[r2SCAN] hexagonal Co3MnY2 in P6_3/mmc, No. 194: ΔEf = -0.07 eV per atom
[r2SCAN+rVV10] Sc5Te4 in I4/m: net magnetic moment μ = 0.47 μB per atom